La₃Si₅ (Cmcm, no. 63) by r2SCAN => density of states at the Fermi energy 0.54 per eV per atom
Sc₂Re₃Si₄ (P4₁2₁2, no. 92) by r2SCAN => plasma frequency 1.58 eV, Fermi velocity vF (rms) 2.51 ×10⁵ m/s, figure of merit ρ0λ 53.0 ×10⁻¹⁶ Ω m², smallest intraband plasma frequency 1.38 eV, largest principal plasma frequency 1.93 eV, resistivity–mean free path product along the best axis 42.0 ×10⁻¹⁶ Ω m²
Ca(SCN)2·2H2O (Pnma) by r2SCAN+rVV10 shifted to the HSE06 gap => a-axis refractive index at 589 nm 1.87, b-axis refractive index at 589 nm 1.60, index of refraction along c at a wavelength of 589 nm 2.01
Rb2TcBr6 (Fm-3m) by r2SCAN+rVV10 => splitting between the top valence band and the next same-spin band 0.01 eV
Ga₂SbS₄ (P4/nnc, no. 126) by r2SCAN + SOC => spin-orbit-induced spin splitting in the valence band 0.00 meV, linear-in-k valence-band spin-splitting parameter 0.00 eV Å, conduction-band spin splitting 0.00 meV, conduction-band spin-splitting coefficient α 0.00 eV Å
CaAgPdF6 (C2/c) by r2SCAN => net magnetization 0.00 Bohr magnetons per atom
LaIrGeP (P4/nmm, no. 129) by r2SCAN => spectral width of the hyperbolic regime 0.00 eV, average interband contribution to Im(ε) in the 800–2500 nm range 5.1
SrAg₂SiSe₂S₂ (C2, no. 5) by r2SCAN => compression modulus 46 GPa
LiLaGe (P6̄2m, no. 189) by r2SCAN => reflectance at a wavelength of 450 nm 53 %, reflectance at a wavelength of 550 nm 52 %, reflectance at a wavelength of 633 nm 53 %, reflectance at a wavelength of 650 nm 52 %
LuSBr (Pmmn, no. 59) by r2SCAN+rVV10 => principal EFG component Vzz at the Lu site -2.29 ×10²¹ V/m², (Vxx − Vyy)/Vzz at the Lu site 0.52, magnitude of CQ(Lu) 193 MHz, highest-frequency Lu NQR line 40.3 MHz, principal EFG component Vzz at the S site 1.00 ×10²¹ V/m², (Vxx − Vyy)/Vzz at the S site 0.61
Sr3LaMg4 (P4/mmm) by r2SCAN => spectral width of the hyperbolic regime 0.00 eV, average interband contribution to Im(ε) in the 800–2500 nm range 31
K2NaPaO4 (P2/m) by r2SCAN + SOC => spin-orbit-induced spin splitting in the valence band 0.00 meV, linear-in-k valence-band spin-splitting parameter 0.00 eV Å, conduction-band spin splitting 0.00 meV, conduction-band spin-splitting coefficient α 0.00 eV Å
SrIrIn₃Ga (Pmma, no. 51) by r2SCAN => resistivity–mean free path product along the worst axis 35.6 ×10⁻¹⁶ Ω m²
K₂NaTaTe₄ (I4̄2m, no. 121) by r2SCAN+rVV10 shifted to the HSE06 gap => computed absorption threshold measured from the band-gap energy 0.02 eV, energy at which direct absorption first reaches 10 per micrometre 2.19 eV, 589 nm absorption coefficient due to k-conserving transitions 8.2 per μm, ideal solar cell efficiency for a 0.5 μm thick absorber with direct absorption only 27.8 %
YSc₃Pd₄ (P4/mmm, no. 123) by r2SCAN => interband contribution to ε2 at 0.5 eV 8.5, interband contribution to ε2 at 0.75 eV 4.9, interband contribution to ε2 at 1 eV 12, interband contribution to ε2 at 1.25 eV 14, interband contribution to ε2 at 1.5 eV 9.4, interband contribution to ε2 at 2 eV 5.8
SrTeSe2 (Pmn21) by r2SCAN+rVV10 => principal EFG component Vzz at the Se site 40.3 ×10²¹ V/m², (Vxx − Vyy)/Vzz at the Se site 0.12
Ir₃GaAl₂ (P4/mmm, no. 123) by r2SCAN => plasma frequency 4.23 eV, Fermi velocity vF (rms) 6.61 ×10⁵ m/s, figure of merit ρ0λ 22.8 ×10⁻¹⁶ Ω m²
KN₅ (Pnma, no. 62) by HSE06 => computed Eg (direct) 7.53 eV, computed band gap with SOC 7.50 eV
CuS₆Br₂ (P1̄, no. 2) by r2SCAN+rVV10 shifted to the HSE06 gap => computed absorption threshold measured from the band-gap energy 0.05 eV, energy at which direct absorption first reaches 10 per micrometre 1.77 eV, 589 nm absorption coefficient due to k-conserving transitions 2.8 per μm, ideal solar cell efficiency for a 0.5 μm thick absorber with direct absorption only 28.9 %
HfTiMnCo (P4mm) by r2SCAN => G-modulus 86.5 GPa, Young's modulus (Y) 222 GPa, Poisson's ratio 0.28, mass per unit volume 9.86 g/cc, bulk modulus of elasticity 168 GPa, universal anisotropic index 0.49
LiTlMoCl₆ (C2, no. 5) by r2SCAN+U+rVV10 => principal EFG component Vzz at the Li site 0.035 ×10²¹ V/m², (Vxx − Vyy)/Vzz at the Li site 0.20, magnitude of CQ(Li) 0.034 MHz, highest-frequency Li NQR line 0.017 MHz, principal EFG component Vzz at the Tl site -4.86 ×10²¹ V/m², (Vxx − Vyy)/Vzz at the Tl site 0.60
Sr2BiSnS5 (Cmc21) by r2SCAN+rVV10 => mean net atomic charge of Sr from Bader analysis 1.57 e, mean net atomic charge of Bi from Bader analysis 1.26 e, mean net atomic charge of Sn from Bader analysis 1.28 e, mean net atomic charge of S from Bader analysis -1.14 e
Sr₃HfTi₂O₉ (P3̄m1, no. 164) by r2SCAN => splitting of the top two valence bands 0.00 eV
RbHg2InS4 (I222) by r2SCAN+rVV10 shifted to the HSE06 gap => energy at which direct absorption first reaches 1 per micrometre 3.09 eV, computed absorption threshold measured from the band-gap energy 0.39 eV, energy at which direct absorption first reaches 10 per micrometre 3.87 eV, 589 nm absorption coefficient due to k-conserving transitions 0.00 per μm, ideal solar cell efficiency for a 0.5 μm thick absorber with direct absorption only 3.7 %